First-principles data

We ran PBEsol on zinc-blende AlAs in F-43m (+0.75% biaxial strain in the (001) plane) and found that its calculated bandgap is 1.26 eV. Measurements on unstrained AlAs (F-43m) find a band gap of 2.16 eV (approximate).
We ran r²SCAN on MoCrO6 in Amm2 and found that its calculated bandgap is 1.75 eV.